Calculated properties

According to r²SCAN+rVV10//rev-vdW-DF2, the bond scission of adsorbed CH2CHCCH that gives CHCHCCH* and H* on molybdenum (110) (remark: not checked against measurements) has a reaction energy for separately adsorbed reactants and products of -0.38 eV.

At the optB88-vdW//rev-vdW-DF2 level, breakdown of CH3C(CH2)CHC(CH2)(CH3)O already adsorbed on ruthenium (10-15) into CH3C(CH)CH2* and CH3C(CH2)O* (remark: not checked against measurements) shows a reaction energy for separately adsorbed reactants and products of -0.65 eV.

According to optB88-vdW//rev-vdW-DF2, the reaction SiBrCH3* → SiCH3* + Br* on Si-terminated hexagonal MoSi2(10-11) (remark: not checked against measurements; the surface itself rearranges) has a reaction energy for separately adsorbed reactants and products of -0.44 eV.

At the ωB97M-V//r²SCAN+rVV10 level, the etch step (*Si)3SiCl + Cl2(g) → (*Si)2SiCl2 + *SiCl (Cl2 breaking the Si-Si back bond) on mono-Cl-terminated Si(111), one Cl per top-layer Si (1.15 nm² supercell) (remark: not checked against measurements; a ligand bridges two atoms, which the equation doesn't show) shows an energy of the product relative to the separated reactants of 0.91 eV.

At the r²SCAN+rVV10//rev-vdW-DF2 level, CH2OH(ads) → HCHO(ads) + H(ads) on Si-terminated IrSi(011) (axes b < a < c) (remark: not checked against measurements) shows a reaction energy for separately adsorbed reactants and products of -0.78 eV.

According to RPBE//rev-vdW-DF2, the elementary step *ZnF → *Zn + *F on W(110) (remark: this method puts whole depositions too far uphill) has a reaction energy for separately adsorbed reactants and products of -0.20 eV.

According to r²SCAN+rVV10, the reaction O-H* + Mo(MeCp)(CO)2(NO) → O-Mo(CO)2(NO)* + MeCpH (Mo(MeCp)(CO)2(NO) = dicarbonyl(methylcyclopentadienyl)(nitrosyl)molybdenum) on amorphous Al2O3 with 7.2 OH per nm² (1.11 nm² cell) (remark: not checked against measurements; one patch of a glass that a learned potential made; the slab has a lower form) has a reaction energy before product desorption, relative to the separated reactants of -0.07 eV, a net reaction energy with reactants and products at infinite separation of 0.77 eV, a ΔE_rxn (separated reactants → separated products, surface annealed) of 0.52 eV and a desorption energy of the gaseous by-product of 0.84 eV.

According to r²SCAN+rVV10, the ligand transfer F* + Hacac → acac* + HF, which hands acac to a top Al atom (originally bonded to 4 F and 2 O) on glassy AlOF (1.39 nm² supercell) (remark: not checked against measurements; one site of one small amorphous model; other bonds change too; the starting site has a lower form) has a reaction energy from the separated reactants to the adsorbed products, before desorption of 0.55 eV.

At the r²SCAN+rVV10//rev-vdW-DF2 level, breakdown of Ir(CH2CHCH2)(CO)2 already adsorbed on iridium (211) into Ir(CH2CHCH2)(CO)* and CO* (remark: this method puts whole depositions too far uphill) shows a reaction energy for separately adsorbed reactants and products of -0.71 eV.

According to optB88-vdW//r²SCAN+rVV10, the reaction [C2H3O2]* + CoCp2 → C5H5* + [C2H3O2]Co(C5H5) (CoCp2 = bis(cyclopentadienyl)cobalt) at a full inhibitor layer of acetic acid (bound by AcOH + OH* → C2H3O2* + H2O; 3.4 per nm²), less one molecule per cell, on a-SiO2 (4.1 OH/nm²) (surface cell area 1.45 nm²) (remark: not checked against measurements; one patch of a glass that a learned potential made; the slab has a lower form) has a net reaction energy with reactants and products at infinite separation of 1.43 eV.

At the rev-vdW-DF2//r²SCAN+rVV10 level, the reaction MoO2Br2 → MoO2Br2* (between the inhibitors) at a full inhibitor layer of aniline (bound by aniline → C6H6N* + ½ H2; 4.5 per nm²) on bare TiN(100) surface (surface cell area 1.78 nm²) (remark: not checked against measurements) shows a reaction energy before product desorption, relative to the separated reactants of -1.99 eV.

According to RPBE//rev-vdW-DF2, the bond scission of adsorbed COOH that gives COH* and O* on rhodium (111) (remark: not checked against measurements) has a reaction energy for separately adsorbed reactants and products of 0.09 eV.

At the optB88-vdW//rev-vdW-DF2 level, the reaction SiH2Cl* → SiHCl* + H* on Si-terminated TiSi(210) (axes b < c < a) (remark: not checked against measurements) shows a reaction energy for separately adsorbed reactants and products of 0.12 eV.

At the RPBE//rev-vdW-DF2 level, splitting of chemisorbed TaF4 into adsorbed TaF3 and a fluorine adatom on Si-terminated TaSi2(10-12) (remark: this method puts whole depositions too far uphill) shows a reaction energy for separately adsorbed reactants and products of 0.38 eV.

At the ωB97M-V//r²SCAN+rVV10 level, the reaction N-H* + Hf(NMe2)4 → N-Hf(NMe2)3* + HNMe2 (Hf(NMe2)4 = tetrakis(dimethylamido)hafnium) at a full inhibitor layer of trichloro(propyl)silane (bound by Si(nPr)Cl3 + H* → SiC3H7Cl2* + HCl; 2.6 per nm²) on NH2/NH-terminated amorphous Si3N4 (4.3 NH2/nm², 4.3 NH/nm²) (surface cell area 1.16 nm²) (remark: not checked against measurements; its edge-sharing tetrahedra may be unusually reactive; one patch of a glass that a learned potential made; the slab has a lower form) shows a reaction energy before product desorption, relative to the separated reactants of 0.88 eV.

At the optB88-vdW//r²SCAN+rVV10 level, the reaction SiMe3(NMe2) → SiMe3* + NMe2* (SiMe3(NMe2) = (dimethylamino)trimethylsilane) on Cu (111), bare (surface cell area 0.88 nm²) (remark: not checked against measurements) shows a reaction energy before product desorption, relative to the separated reactants of -0.10 eV.